Calculated properties

| Compound | Space group | Functional | Remark | ΔHf [eV per atom] | experiment |
|---|---|---|---|---|---|
| cubic Cs2CdHgCl6 (cesium cadmium mercury chloride) | Fm-3m, #225 | PET-MAD-S 1.6 (machine-learned potential) | - | -1.62 | - |
| trigonal lanthanum lutetium oxide (LaLuO3) | P3m1, #156 | PBE | - | -3.45 | - |
| orthorhombic SnSi3 (tin silicide) | Fmm2, #42 | revPBE | doubtful: it includes the strain energy of another functional's geometry | 0.20 | - |
| Mn2Al2PbGe | P4mm | PBE | doubtful: it includes the strain energy of another functional's geometry | 0.11 | - |
| tetragonal CaNiZnP2 (calcium nickel zinc phosphide) | I-4m2, #119 | PBE+rVV10L | doubtful: it includes the strain energy of another functional's geometry | -0.61 | - |
| monoclinic V2TaNbO8 (vanadium tantalum niobium oxide) | Pm, #6 | r2SCAN+rVV10 | doubtful: it includes the strain energy of another functional's geometry | -2.90 | - |
| BN | F-43m | PBEsol | doubtful: it includes the strain energy of another functional's geometry | -1.35 | formation enthalpy = -266.8 kJ/mol (cubic (c-BN), 298 K, fluorine combustion calorimetry) |
| cubic GeFe2O4 | Fd-3m, #227 | LDA | - | -1.49 | - |